{"compound": "TiNb2TaAl8", "space_group": "#8", "method": "DFT-PBE", "remark": "doubtful: it includes the strain energy of another functional's geometry", "alloy formation enthalpy from the Cm parent compounds Ti3TaAl8 and Nb3TaAl8 [meV/atom]": -1.996}
{"compound": "Ti2NbTaAl8", "space_group": "Cm", "method": "DFT-PBE", "remark": "doubtful: it includes the strain energy of another functional's geometry", "alloy formation enthalpy from the Cm parent compounds Ti3TaAl8 and Nb3TaAl8 [meV/atom]": -1.731}